Calculated properties

At the rev-vdW-DF2 level, Nb1 Se8 Ta1 W2 [Pmm2, orthorhombic] shows a density of states within about 0.4 eV of the Fermi energy of 0.383 states/eV per atom.
At the r2SCAN level, Hf2TaTiO8 [Pmm2] (remark: doubtful) shows a density of states within about 0.4 eV of the Fermi energy of 0.230 states/eV per atom and an electron spin polarization in an energy window around E_F of 78.27 %.
According to r2SCAN, W4Mo2Ir3Ag3 [Pm] (-3% biaxial strain in the (001) plane, other dimensions held) has a density of states within about 0.4 eV of the Fermi energy of 0.560 states/eV per atom, a strain energy per atom of 62.94 meV/atom and a mean in-plane stress σ_∥ (positive = tensile) of -23.30 GPa.
According to vdW-DF-cx, Fe1 Mn1 Pd1 [I4mm, tetragonal] (same cell size and shape as MnFeNi) has a density of states within about 0.4 eV of the Fermi energy of 1.181 states/eV per atom and a maximum spin magnetic moment on a single atom of 1.214 Bohr magnetons.